According to r²SCAN, substitutional Pd (Pd_C) in diamond (carbon) (total spin moment of 1 μB in the +1 charge state and 2 μB in the 0 charge state) (remark: the spin is unsure; such values missed their lab check) has an emission width at 0 K (hole capture at charge 0) of 0.17 eV.
According to B3LYP-D4/C-PCM with no outer waters, [Ce(C3H2O4)(OH)(H2O)4]⁺ in aqueous solution (distorted pentagonal bipyramidal, singlet, ligand bound by 2 carboxyl O; ligand, in any protonation state: malonate) has a O-H bond length of the most positive H of 0.972 Å, a zero-point energy of 419.5 kJ/mol and a coordination number of Ce of 7.